DFT results

orthorhombic NaGaGeTe3 (Cmcm) by r2SCAN+rVV10 -> Ga–Te nearest-neighbor distance 2.58 angstrom, Ge–Te nearest-neighbor distance 3.00 angstrom, Na–Te nearest-neighbor distance 3.36 angstrom
monoclinic K2Ca2WO6 (C2/m) by r²SCAN -> electric field gradient (EFG) Vzz at potassium nuclei -3.90 ×10²¹ V/m², K-site field-gradient asymmetry parameter 0.21, modulus of the potassium nuclear quadrupole coupling e²Qq/h 5.69 MHz, K NQR frequency ν_NQR (highest line) 2.87 MHz, electric field gradient (EFG) Vzz at calcium nuclei 3.15 ×10²¹ V/m², Ca-site field-gradient asymmetry parameter 0.08
tetragonal Fe4Rh4Pt5 (I4/m) by r²SCAN -> ⟨q_Bader⟩(Fe) 0.85 e, ⟨q_Bader⟩(Rh) -0.18 e, ⟨q_Bader⟩(Pt) -0.54 e
monoclinic NiAu5In4 (C2/m) by r²SCAN -> average Bader volume per Ni atom 15.1 Å3, average Bader volume per Au atom 22.4 Å3, average Bader volume per In atom 19.3 Å3
Hf3SnC2 (P63/mmc) by r²SCAN -> imaginary part of the interband dielectric function at 3 eV 13, imaginary part of the interband dielectric function at 5 eV 9.3
tetragonal YCoCuSi2 (I-4m2) by r²SCAN -> Fermi-level DOS projected onto Y 4d orbitals (per eV per Y atom) 0.41, Fermi-level DOS projected onto Co 3d orbitals (per eV per Co atom) 0.51, Fermi-level DOS projected onto Cu 3d orbitals (per eV per Cu atom) 0.077, Fermi-level DOS projected onto Si 3p orbitals (per eV per Si atom) 0.19
tetragonal UZrRh6 (P4/mmm) by r²SCAN -> number of electrons in occupied 6d states per U atom 3.2, uranium 6d band centre (filled states only, Fermi level at zero) -3.58 eV, number of electrons in occupied 5f states per U atom 2.8, uranium 5f band centre (filled states only, Fermi level at zero) -2.01 eV, number of electrons in occupied 4d states per Zr atom 2.8, zirconium 4d band centre (filled states only, Fermi level at zero) -2.97 eV
orthorhombic Pr3MoO7 (P212121) by r2SCAN+U -> electron effective mass mn* (density of states) 8.0 m_e, effective density of states at the conduction band edge at 300 K 5.7e+20 cm^-3, splitting between the lowest CB and the next like-spin CB 0.00 eV, mh* 7.4 m_e, valence band DOS mass 9.1 m_e, effective density of states at the valence band edge at 300 K 6.9e+20 cm^-3